Calculated properties

Calculations on a two-dimensional (2D) nanosheet of hafnium disulfide with WC yield an ionization energy of 6.42 eV.
With MS0, we obtain for H substituting for O (6-fold site) in tetragonal SrTiO3 (I4/mcm) (1 in 24) (remark: doubtful: the moment doesn't fit the electron count, so bands are partly filled on this k-mesh) a net spin moment of the cell of 0.648 μB and a largest spin moment on one atom of 0.116 μB.
With r2SCAN+SOC, we obtain for MgPtAs(1 1 0) surface (F-43m, #216) (10.7 Å film) (remark: doubtful: it includes the strain energy of another functional's geometry) a surface energy of 0.94 J/m2.
With DFT-LDA, we obtain for an Ag-on-Pb substitution (Ag_Pb) (11-fold site) in Ba3Pb5 (Cmcm, #63) (1 in 20) (remark: doubtful: it includes the strain energy of another functional's geometry) a substitution energy of 1.14 eV.